{"compound": "NbSn2S6", "space_group": "C2/m", "system": "sheet, 2 layers", "method": "r2SCAN+rVV10", "electronic density of states near the Fermi level (within about 0.2 eV) [states/eV per atom]": 0.215}
{"compound": "Al3Ca2", "space_group": "Fdd2", "system": "(100) facet, 5.1 Å thick film", "method": "HSE", "electronic density of states near the Fermi level (within about 0.2 eV) [states/eV per atom]": 0.422}
{"compound": "MnTe2", "space_group": "Pa-3", "system": "(001) surface, 6.3 Å film", "method": "GGA-PBEsol", "electronic density of states near the Fermi level (within about 0.2 eV) [states/eV per atom]": 0.589, "spin polarisation near the Fermi level [%]": -49.05, "largest on-site spin moment [Bohr magnetons]": 3.083}
{"compound": "Mn2Pt3Ti", "space_group": "Cmmm", "system": "(010) facet, 5.9 Å thick film", "method": "LDA", "remark": "not the ground state; doubtful", "electronic density of states near the Fermi level (within about 0.2 eV) [states/eV per atom]": 0.765}
{"compound": "Cr2W", "system": "thin film exposing the (10-10) face, with a thickness of about 8 Å", "method": "HISS", "electronic density of states near the Fermi level (within about 0.2 eV) [states/eV per atom]": 0.540}
{"compound": "SmScSi", "space_group": "I4/mmm", "system": "(001) surface, 7.8 Å film", "method": "HSE", "electronic density of states near the Fermi level (within about 0.2 eV) [states/eV per atom]": 0.265, "spin polarisation near the Fermi level [%]": 50.29, "largest on-site spin moment [Bohr magnetons]": 5.870}
{"compound": "AgDySn", "space_group": "P63mc", "method": "r²SCAN", "remark": "doubtful", "electronic density of states near the Fermi level (within about 0.2 eV) [states/eV per atom]": 1.631}
{"compound": "kotulskite (palladium monotelluride)", "system": "(10-10) facet, 7.2 Å thick film", "method": "r²SCAN", "electronic density of states near the Fermi level (within about 0.2 eV) [states/eV per atom]": 0.498}
{"compound": "BaPtZn3", "space_group": "Cmc21", "system": "(010) surface, 12.0 Å film", "method": "HISS", "electronic density of states near the Fermi level (within about 0.2 eV) [states/eV per atom]": 0.398}
{"compound": "double perovskite Ca2FeO6Re", "system": "(010) facet, 11.1 Å thick film", "method": "r²SCAN", "remark": "doubtful", "electronic density of states near the Fermi level (within about 0.2 eV) [states/eV per atom]": 0.219, "spin polarisation near the Fermi level [%]": 25.19, "largest on-site spin moment [Bohr magnetons]": 3.773}
{"compound": "BiTiZn", "system": "thin film exposing the (001) face, t_film ≈ 14 Å, surface ∥ parent {001}_tet, Sb replacing the outermost Bi", "method": "r²SCAN", "electronic density of states near the Fermi level (within about 0.2 eV) [states/eV per atom]": 0.575}
{"compound": "CoNi2PtSi5", "space_group": "P3m1", "method": "r2SCAN+rVV10", "electronic density of states near the Fermi level (within about 0.2 eV) [states/eV per atom]": 0.359}